{"formula": "a-Si3N4 with 4.3 NH2/nm² and 4.3 NH/nm²", "case": "reaction N-H* + Hf(NMe2)4 → N-Hf(NMe2)3* + HNMe2 (Hf(NMe2)4 = tetrakis(dimethylamido)hafnium) at a full inhibitor layer of butylamine (bound by BuNH2 → C4H11N*; 1.7 per nm²), A = 1.16 nm² per cell", "xc": "r2SCAN+rVV10", "remark": "not checked against measurements; its edge-sharing tetrahedra may be unusually reactive; one patch of a glass that a learned potential made; the reference layer relaxed to a lower form; the slab has a lower form", "energy of the transition state with respect to the separated reactants [eV]": -0.80, "barrier height measured from the adsorbed state [eV]": 0.41, "E_TS(inhibited) − E_TS(uninhibited), each at its best site [eV]": 0.11, "energy change of reaction from isolated reactants to adsorbed products [eV]": -1.45, "ΔE_r for non-interacting reactants going to non-interacting products [eV]": -1.01}